- Ti-V-Sn compound TiV5Sn2 in P-4m2, tetragonal, Al_Sn defect, 1 in 8: DFT (PBEsol) near-Fermi-level density of states (DOS, window half-width ≈ 0.4 eV) 1.376 states/eV per atom